Formula & Symmetry & System & Theory & Result \\
\hline
ordered TaAs0.5P0.5 (100) surface & Imm2, No. 44 & 10.1-Å-thick slab & PBEsol & mean distance to the nearest neighbour 2.490 Å; distance between the film's outermost nuclei 8.777 Å; shortest distance between two atoms 2.362 Å \\
berndtite (tin(IV) sulfide) & P-3m1, No. 164 & ultrathin sheet, 4L & PBE+D3(BJ) & mean distance to the nearest neighbour 2.583 Å; height between the outermost atoms 20.40 Å; mean spacing of the layers 5.812 Å \\
Co1 In2 Ni1 (110) surface & P4/mmm, No. 123 & 8.6-Å-thick slab & LDA & mean distance to the nearest neighbour 2.589 Å; distance between the film's outermost nuclei 6.811 Å; shortest distance between two atoms 2.527 Å \\
S2 Se1 Te1 Zr2 & - & ultrathin sheet & r²SCAN & mean distance to the nearest neighbour 2.647 Å; height between the outermost atoms 3.810 Å; lattice constant a 7.592 Å; lattice constant b 13.14 Å; mean distance from Se to its 3 nearest neighbours 2.697 Å; mean distance from Te to its 3 nearest neighbours 2.903 Å \\
Ti2SiGe & P21/m & (010) surface, 9.1 Å film & PBEsol & mean distance to the nearest neighbour 2.484 Å; distance between the film's outermost nuclei 7.712 Å; shortest distance between two atoms 2.364 Å \\
InGaAl2N4 & Cm & (010) surface, 4.8 Å film & r²SCAN & mean distance to the nearest neighbour 1.871 Å; distance between the film's outermost nuclei 3.507 Å; shortest distance between two atoms 1.795 Å \\
beta-tin(IV) nitride (0001) surface & P63/m, No. 176 & 6.9-Å-thick slab & PBE & mean distance to the nearest neighbour 2.016 Å; distance between the film's outermost nuclei 5.976 Å; shortest distance between two atoms 1.978 Å \\
aluminium antimonide & R-3m, No. 166 & ultrathin sheet, 1-layer-thick film & r2SCAN+D3(BJ) & mean distance to the nearest neighbour 2.780 Å; height between the outermost atoms 5.873 Å; lattice constant a 3.444 Å \\
cobalt monophosphide (001) surface & Pnma, No. 62 & 13.7-Å-thick slab & PBEsol & mean distance to the nearest neighbour 2.176 Å; distance between the film's outermost nuclei 12.78 Å; shortest distance between two atoms 2.143 Å \\
Ge2 Sc2 Se5 & P-3m1, No. 164 & ultrathin sheet, 2L & rVV10 & mean distance to the nearest neighbour 2.755 Å; height between the outermost atoms 29.06 Å; mean spacing of the layers 16.08 Å \\
Mg2HgZnTe4 & R3m & (11-20) surface, 11.4 Å film & PBE & mean distance to the nearest neighbour 2.742 Å; distance between the film's outermost nuclei 9.910 Å; shortest distance between two atoms 2.613 Å \\
rock-salt yttrium monobismuthide (001) surface & - & 18.7-Å-thick slab & PBEsol & mean distance to the nearest neighbour 3.087 Å; distance between the film's outermost nuclei 15.90 Å; shortest distance between two atoms 3.023 Å \\